Simulation summary

Calculations on LiCrMoF6 (space group C2/c) with DFT-PBE yield a largest atomic moment of 3.07 μB, a magnetisation of 0.10 T and a lead of parallel spins over the best other order of -10.4 meV per magnetic atom.

Calculations on C2N2Cl4 (space group P-1) with r2SCAN+D4 yield a net magnetic moment of 0.0 μB/atom.